MgNiSe2 (Cm) by DFT-PBE => mean Ni-site bond distance (CN = 4) 2.365 angstrom